crystal, symmetry, case, functional, remark, result
HfSnS3, Pnma, Hf on Sn's site, r²SCAN+rVV10 with HSE06 band edges, further charges may be stable, number of unpaired electrons in the +2 charge state 0.00; number of unpaired electrons in the +1 charge state 1
huntite (CaMg3(CO3)4), -, lithium dopant on a magnesium site, r²SCAN with HSE06 band edges, -, number of unpaired electrons in the +1 charge state 2; number of unpaired electrons in the 0 charge state 1; number of unpaired electrons in the -1 charge state 0.00
CaAs2O6, P-31m, As vacancy, r²SCAN with HSE06 band edges, -, number of unpaired electrons in the -5 charge state 0.00
Nb2Se9, #2, "oxygen dopant on a selenium site, Wyckoff position 2i (0.46, 0.3, 0.64)", r²SCAN+rVV10 with HSE06 band edges, -, number of unpaired electrons in the +1 charge state 1; number of unpaired electrons in the 0 charge state 0.00; number of unpaired electrons in the -1 charge state 1; number of unpaired electrons in the -2 charge state 0.00
aluminum antimonide, -, tin dopant on an antimony site, r²SCAN+rVV10 with HSE06 band edges, further charges may be stable, number of unpaired electrons in the 0 charge state 1; number of unpaired electrons in the -1 charge state 0.00
10H-zinc sulphide, -, "sulfur monovacancy, 2a position with (x, y, z) = (0, 0, 0.28)", r²SCAN with HSE06 band edges, -, number of unpaired electrons in the +2 charge state 0.00; number of unpaired electrons in the 0 charge state 0.00; number of unpaired electrons in the -1 charge state 1; number of unpaired electrons in the -2 charge state 0.00
La3Au3Bi4, I-43d, Au on La's site, r²SCAN+rVV10 with HSE06 band edges, -, number of unpaired electrons in the -1 charge state 1; number of unpaired electrons in the -2 charge state 0.00
Rb2Li2SiO4, #2, "oxygen monovacancy, Wyckoff position 2i (0.23, 0.21, 0.9)", r²SCAN with HSE06 band edges, further charges may be stable, number of unpaired electrons in the +2 charge state 0.00; number of unpaired electrons in the +1 charge state 1; number of unpaired electrons in the 0 charge state 0.00
inverse spinel magnesium orthostannate, #74, "tin-on-magnesium antisite defect, multiplicity 4, Wyckoff letter c, fractional position 0.25, 0.25, 0.25", r²SCAN with HSE06 band edges, further charges may be stable, number of unpaired electrons in the +2 charge state 0.00; number of unpaired electrons in the +1 charge state 1
Sr2Bi2O7, #74, "bismuth monovacancy, Wyckoff position 4d (0.25, 0.25, 0.75)", r²SCAN with HSE06 band edges, further charges may be stable, number of unpaired electrons in the +3 charge state 2; number of unpaired electrons in the +2 charge state 1
Cs2LiScCl6, R-3m, "Li on Sc's site, site 3a at 0 0 0", r²SCAN+rVV10 with HSE06 band edges, further charges may be stable, number of unpaired electrons in the 0 charge state 0.00; number of unpaired electrons in the -1 charge state 1; number of unpaired electrons in the -2 charge state 0.00
Al4B6O15, R3, "B on Al's site, site 3a at 0 0 0", r²SCAN with HSE06 band edges, -, number of unpaired electrons in the +1 charge state 1; number of unpaired electrons in the 0 charge state 0.00; number of unpaired electrons in the -1 charge state 1; number of unpaired electrons in the -2 charge state 0.00
Ba(AsF6)F, #2, fluorine interstitial, r²SCAN with HSE06 band edges, -, number of unpaired electrons in the +1 charge state 0.00; number of unpaired electrons in the 0 charge state 1; number of unpaired electrons in the -1 charge state 0.00
CdZnO2, #33, "nitrogen dopant on an oxygen site, 4a position with (x, y, z) = (0.1, 0.14, 0.41)", r²SCAN with HSE06 band edges, -, number of unpaired electrons in the 0 charge state 1; number of unpaired electrons in the -1 charge state 0.00
TiGeO4, #65, "fluorine dopant on an oxygen site, Wyck. 4h, x/a = 0.2, y/b = 0, z/c = 0.5", r²SCAN with HSE06 band edges, further charges may be stable, number of unpaired electrons in the +1 charge state 0.00; number of unpaired electrons in the 0 charge state 1
Ca2PtSnO6, #14, lanthanum dopant on a calcium site, r²SCAN with HSE06 band edges, further charges may be stable, number of unpaired electrons in the +1 charge state 0.00; number of unpaired electrons in the 0 charge state 1